Simulation summary

- (110)-oriented Sc4Ni2GaGe4 surface in C2/m, 11.4 Å thin film: HSE06 calculated Eg 0.00 eV
- (100)-oriented HfCuSi2 surface in P4/nmm, 5.5 Å thin film: HSE06 (remark: doubtful: it includes the strain energy of another functional's geometry) γ_surf 2.16 J/m2
- HgAlBSnO6 in R3: PBEsol (remark: doubtful: the cell and its end members may not have kept one structure) excess enthalpy over a mechanical mixture of R-3 HgB2SnO6 and R-3 HgAl2SnO6 156.7 meV atom⁻¹
- BeZnTe2 in Pna21: r2SCAN enthalpy of formation -0.50 eV per atom
- RhNi3Ge4 in Pm, neutral germanium-site vacancy (site 1 of 4), 32-atom host supercell: r2SCAN electronic DOS in a window of about ±0.4 eV centered on the Fermi energy 0.382 states/eV per atom
- CaMg6ZnO8 in P4/mmm, neutral magnesium-site vacancy (site 3 of 3), 32-atom cell, chemical potentials of the pure elements: r2SCAN formation enthalpy 8.44 eV
- ZnCd2HgTe4 in P-42m: Stillinger-Weber (force field) bulk modulus B 45 GPa
- La3Ag2NiGa2Sn in Amm2: HSE06 enthalpy of formation -0.55 eV per atom